First-principles data

Zr3V2C3N2 (space group I4/mmm) | r²SCAN+SOC | density of states N(E) averaged over approximately E_F ± 0.2 eV: 0.500 states/eV per atom
Cd2SeTe (space group P4/nmm) | LDA | density of states N(E) averaged over approximately E_F ± 0.2 eV: 0.367 states/eV per atom
Cr-Ir compound CrIr3 (space group Pm-3m) | HSE06 | density of states N(E) averaged over approximately E_F ± 0.2 eV: 0.515 states/eV per atom | spin polarization near E_F: 40.84 % | max. atomic spin moment m_s: 2.916 μB
A15 Ta3Au (space group Pm-3n), +2.4% uniaxial strain along [110] | HSE06 | density of states N(E) averaged over approximately E_F ± 0.2 eV: 0.891 states/eV per atom
Ta-Hf compound TaHf6 (space group I4/mmm) | r²SCAN+SOC (remark: doubtful) | density of states N(E) averaged over approximately E_F ± 0.2 eV: 1.403 states/eV per atom
In5GeS4 (space group I4/m) | PBEsol | density of states N(E) averaged over approximately E_F ± 0.2 eV: 0.260 states/eV per atom
Au-Ni-Sn compound Au2NiSn (space group P4/mmm) | LDA | density of states N(E) averaged over approximately E_F ± 0.2 eV: 0.587 states/eV per atom
Mn-Fe-Pt-Pd compound Mn2FePtPd2 (space group P4mm) | optB88-vdW (remark: not the ground state) | density of states N(E) averaged over approximately E_F ± 0.2 eV: 0.625 states/eV per atom | spin polarization near E_F: -50.87 % | max. atomic spin moment m_s: 3.756 μB
ZrPtSi3 (zirconium platinum silicide) (space group P2/m) | HSE03 | density of states N(E) averaged over approximately E_F ± 0.2 eV: 0.223 states/eV per atom
Ti2PSb (space group P63/mmc), -1% [11-20] uniaxial strain | r2SCAN | density of states N(E) averaged over approximately E_F ± 0.2 eV: 0.354 states/eV per atom | energy relative to the unstrained structure: 1.003 meV/atom | uniaxial stress σ (positive in tension): -1.542 GPa
Ir-Cu compound IrCu5 (space group P4/mmm) | BLYP | density of states N(E) averaged over approximately E_F ± 0.2 eV: 0.620 states/eV per atom
Fr2PdF5 (francium palladium fluoride) (space group P4/mmm), biaxial ε_∥ = -0.5%, (001) plane | MS-B86bl | density of states N(E) averaged over approximately E_F ± 0.2 eV: 0.072 states/eV per atom